{"compound": "Ir2TaIn", "space_group": "P4/mmm", "method": "r2SCAN", "mean imaginary dielectric constant ε₂ due to interband transitions at wavelengths of 800 to 2500 nm": 20}
{"compound": "Pt3AgAu2", "space_group": "P-3m1", "method": "r2SCAN", "mean imaginary dielectric constant ε₂ due to interband transitions at wavelengths of 800 to 2500 nm": 34}
{"compound": "Mg7InSn2", "space_group": "I4/mmm", "method": "r2SCAN", "mean imaginary dielectric constant ε₂ due to interband transitions at wavelengths of 800 to 2500 nm": 19}
{"compound": "NbNi6Cu", "space_group": "P-6m2", "method": "r2SCAN", "mean imaginary dielectric constant ε₂ due to interband transitions at wavelengths of 800 to 2500 nm": 62}
{"compound": "CuP2", "space_group": "Pna21", "method": "r2SCAN", "mean imaginary dielectric constant ε₂ due to interband transitions at wavelengths of 800 to 2500 nm": 22}
{"compound": "NiCu15", "space_group": "P-6m2", "method": "r2SCAN", "mean imaginary dielectric constant ε₂ due to interband transitions at wavelengths of 800 to 2500 nm": 20}
{"compound": "Ca5Si4", "space_group": "C2/m", "method": "r2SCAN", "mean imaginary dielectric constant ε₂ due to interband transitions at wavelengths of 800 to 2500 nm": 9.1}
{"compound": "Nb2RhCu", "space_group": "P4/mmm", "method": "r2SCAN", "mean imaginary dielectric constant ε₂ due to interband transitions at wavelengths of 800 to 2500 nm": 52}
{"compound": "Ca3Cu4Ge4", "space_group": "Immm", "method": "r2SCAN", "mean imaginary dielectric constant ε₂ due to interband transitions at wavelengths of 800 to 2500 nm": 24}
{"compound": "FeRhIr2", "space_group": "I4/mmm", "method": "r2SCAN", "mean imaginary dielectric constant ε₂ due to interband transitions at wavelengths of 800 to 2500 nm": 81}
{"compound": "HfTaMn", "space_group": "I4mm", "method": "r2SCAN", "mean imaginary dielectric constant ε₂ due to interband transitions at wavelengths of 800 to 2500 nm": 25}
{"compound": "CuPt2Te4", "space_group": "Cmmm", "method": "r2SCAN+rVV10", "mean imaginary dielectric constant ε₂ due to interband transitions at wavelengths of 800 to 2500 nm": 24}
{"compound": "La2Ir2Au", "space_group": "Immm", "method": "r2SCAN", "mean imaginary dielectric constant ε₂ due to interband transitions at wavelengths of 800 to 2500 nm": 30}
{"compound": "ZrCo3Si2", "space_group": "P6/mmm", "method": "r2SCAN", "mean imaginary dielectric constant ε₂ due to interband transitions at wavelengths of 800 to 2500 nm": 29}
{"compound": "Li3Zn2Sn4", "space_group": "P63/mmc", "method": "r2SCAN", "mean imaginary dielectric constant ε₂ due to interband transitions at wavelengths of 800 to 2500 nm": 19}
{"compound": "La2Mg2Rh4B", "space_group": "I4/mmm", "method": "r2SCAN", "mean imaginary dielectric constant ε₂ due to interband transitions at wavelengths of 800 to 2500 nm": 28}
{"compound": "ZrTi2PdN", "space_group": "P4/mmm", "method": "r2SCAN", "mean imaginary dielectric constant ε₂ due to interband transitions at wavelengths of 800 to 2500 nm": 30}
{"compound": "Ba2IrN", "space_group": "P4/mmm", "method": "r2SCAN+rVV10", "mean imaginary dielectric constant ε₂ due to interband transitions at wavelengths of 800 to 2500 nm": 11}
{"compound": "ScIrAl", "space_group": "Pnma", "method": "r2SCAN", "mean imaginary dielectric constant ε₂ due to interband transitions at wavelengths of 800 to 2500 nm": 24}
{"compound": "Lu5Au2Te2", "space_group": "Cmce", "method": "r2SCAN+rVV10", "mean imaginary dielectric constant ε₂ due to interband transitions at wavelengths of 800 to 2500 nm": 22}
{"compound": "W3Mo5", "space_group": "Cmmm", "method": "r2SCAN", "mean imaginary dielectric constant ε₂ due to interband transitions at wavelengths of 800 to 2500 nm": 28}
{"compound": "Ti6NiC4", "space_group": "Cmcm", "method": "r2SCAN", "mean imaginary dielectric constant ε₂ due to interband transitions at wavelengths of 800 to 2500 nm": 38}
{"compound": "Y2Cu2Ge3", "space_group": "Cmcm", "method": "r2SCAN", "mean imaginary dielectric constant ε₂ due to interband transitions at wavelengths of 800 to 2500 nm": 24}
{"compound": "La2Ir", "space_group": "P-3m1", "method": "r2SCAN+rVV10", "mean imaginary dielectric constant ε₂ due to interband transitions at wavelengths of 800 to 2500 nm": 29}
{"compound": "YbNiIn2", "space_group": "Cmcm", "method": "r2SCAN", "mean imaginary dielectric constant ε₂ due to interband transitions at wavelengths of 800 to 2500 nm": 36}
{"compound": "Sc3Te", "space_group": "P4/mmm", "method": "r2SCAN", "mean imaginary dielectric constant ε₂ due to interband transitions at wavelengths of 800 to 2500 nm": 21}
{"compound": "YbCu2Ge2", "space_group": "I4/mmm", "method": "r2SCAN", "mean imaginary dielectric constant ε₂ due to interband transitions at wavelengths of 800 to 2500 nm": 36}
{"compound": "Y8CP3Se3", "space_group": "R-3m", "method": "r2SCAN", "mean imaginary dielectric constant ε₂ due to interband transitions at wavelengths of 800 to 2500 nm": 8.1}
{"compound": "Pd2Pt4Cu3", "space_group": "P3m1", "method": "r2SCAN", "mean imaginary dielectric constant ε₂ due to interband transitions at wavelengths of 800 to 2500 nm": 43}
{"compound": "La2Ni3RhSb4", "space_group": "P-4m2", "method": "r2SCAN", "mean imaginary dielectric constant ε₂ due to interband transitions at wavelengths of 800 to 2500 nm": 31}
{"compound": "CrCuAu6", "space_group": "P4/mmm", "method": "r2SCAN", "mean imaginary dielectric constant ε₂ due to interband transitions at wavelengths of 800 to 2500 nm": 52}
{"compound": "LaScAs", "space_group": "P4/nmm", "method": "r2SCAN+rVV10", "mean imaginary dielectric constant ε₂ due to interband transitions at wavelengths of 800 to 2500 nm": 21}